DFT results

Calculations on a copper dopant on a silicon site in 3C-silicon carbide (space group F-43m) (3C polytype, charge +1, spin 1, about C3v symmetry, nucleus: C with 4 Si at 1.89 Å, 4.73 Å from the atom with the most spin, mean of 3 alike) with HSE06 yield a smallest-magnitude principal component of the carbon-13 HFC tensor of 2.07 MHz, a middle principal component of the carbon-13 HFC tensor (ordered by magnitude) of 2.09 MHz, a ¹³C hyperfine principal value Azz (largest in magnitude) of 6.95 MHz and a core-polarization correction to the ¹³C Fermi-contact hyperfine coupling of -1.62 MHz.